* amorphous InGaZnO4 of low density (5.53 g/cm³), O atom (bonded to 2 In, 1 Ga and 1 Zn; 3.04 Å from the defect) at an O vacancy (charge +2; the missing O was bonded to 2 In, 1 Ga and 1 Zn; nearest metals Ga at 2.0 Å, Zn at 2.0 Å, In at 2.2 Å, In at 2.7 Å and In at 2.8 Å): LAK on r2SCAN geometries (remark: such values missed their lab check; a learned potential made the glass) quadrupole coupling C_Q of ¹⁷O -2.53 MHz